{"compound": "Co at the Σ3 (112)[1-10] symmetric tilt grain boundary in fcc Rh", "system": "1.41 solute atoms per nm²", "method": "DFT-PBEsol", "remark": "the same calculation in r2SCAN missed its lab check", "most negative segregation energy among the sites, from the most stable site in bulk Rh (negative = attractive) [eV]": -0.16}